Calculated properties

amorphous Si3N4 film surface with NH2 and NH site densities of 4.3 and 4.3 nm⁻², respectively, FC6H4NH2 adsorbed, supercell area 1.16 nm², p_gas = 10 Pa; transition-state theory on r2SCAN+rVV10 (remark: not checked against measurements; one patch of a glass that a learned potential made; the reference surface relaxed to a lower form; the slab has a lower form); lg θeq for molecular adsorption at 250 °C, with no reactions considered: -5.6
amorphous Al2O3 with 7.2×10¹⁴ OH/cm², benzoic acid adsorbed, supercell area 1.11 nm², p_gas = 10 Pa; transition-state theory on r2SCAN+rVV10 (remark: not checked against measurements; includes a surface proton's move; one patch of a glass that a learned potential made; the slab has a lower form); lg θeq for molecular adsorption at 250 °C, with no reactions considered: 0.0
clean (110) surface of tungsten, SiH2I2 adsorbed on a full inhibitor layer of butanethiol (bound by BuSH → C4H9* + S* + ½ H2; 2.7 per nm²), less one molecule per cell,, supercell area 1.48 nm², p_gas = 10 Pa; transition-state theory on rev-vdW-DF2//r2SCAN+rVV10 (remark: not checked against measurements; with estimated vibrations); lg θeq for molecular adsorption at 400 °C, with no reactions considered: 0.0
amorphous SiO2 with 4.1×10¹⁴ OH/cm², dimethylbis(methylcyclopentadienyl)hafnium adsorbed on a full inhibitor layer of bis(dimethylamino)dimethylsilane (bound by SiMe2(NMe2)2 + H* → SiC4H12N* + C2H7N; 2.1 per nm²), less one molecule per cell,, supercell area 1.45 nm², p_gas = 10 Pa; transition-state theory on HSE06-D3(BJ)//r2SCAN+rVV10 (remark: not checked against measurements; one patch of a glass that a learned potential made; the reference layer relaxed to a lower form; the slab has a lower form; with estimated vibrations); lg θeq for molecular adsorption at 250 °C, with no reactions considered: -5.5
bare Cu(111), H2O adsorbed on a full inhibitor layer of acetic acid (bound by AcOH → C2H3O2* + ½ H2; 6.7 per nm²), 1.48 nm² cell, gas at 10 Pa; transition-state theory on r2SCAN+rVV10 (remark: this method missed its lab check on layers' densities and losses; includes a rearrangement of the surface); lg θeq for molecular adsorption at 250 °C, with no reactions considered: -8.6
amorphous HfO2 with 6.7×10¹⁴ OH/cm², H2O adsorbed on a full inhibitor layer of 3-hexyne (bound by hexyne + H* → C6H11*; 2.5 per nm²), supercell area 1.19 nm², p_gas = 10 Pa; transition-state theory on r2SCAN+rVV10 (remark: this method missed its lab check on layers' densities and losses; one patch of a glass that a learned potential made); lg θeq for molecular adsorption at 250 °C, with no reactions considered: -2.9
clean (0001) surface of ruthenium, tricarbonyl(trimethylenemethane)ruthenium adsorbed on a full inhibitor layer of butanal (bound by butanal → C4H7O* + ½ H2; 3.8 per nm²), less one molecule per cell,, supercell area 1.57 nm², p_gas = 10 Pa; transition-state theory on rev-vdW-DF2//r2SCAN+rVV10 (remark: not checked against measurements; with estimated vibrations); lg θeq for molecular adsorption at 250 °C, with no reactions considered: -11.1
bare Mo(110), MoO2Cl2 adsorbed on a full inhibitor layer of 2,2,6,6-tetramethyl-3,5-heptanedione (enol) (bound by Hthd → C11H19O2* + ½ H2; 1.3 per nm²), less one molecule per cell,, 1.54 nm² cell, gas at 10 Pa; transition-state theory on optB88-vdW//r2SCAN+rVV10 (remark: not checked against measurements; with estimated vibrations); lg θeq for molecular adsorption at 400 °C, with no reactions considered: 0.0
bare TiN(100), MoO2Cl2 adsorbed on a full inhibitor layer of bis(dimethylamino)dimethylsilane (bound by SiMe2(NMe2)2 → SiC4H12N* + C2H6N*; 1.1 per nm²), less one molecule per cell,, 1.78 nm² cell, gas at 10 Pa; transition-state theory on optB88-vdW//r2SCAN+rVV10 (remark: not checked against measurements; its electronic state is in doubt; with estimated vibrations); lg θeq for molecular adsorption at 400 °C, with no reactions considered: 0.0
clean NiAl (110) facet, tetrakis(dimethylamido)hafnium adsorbed, supercell area 0.92 nm², p_gas = 10 Pa; transition-state theory on r2SCAN+rVV10 (remark: not checked against measurements; crowded by its periodic images); lg θeq for molecular adsorption at 250 °C, with no reactions considered: 0.0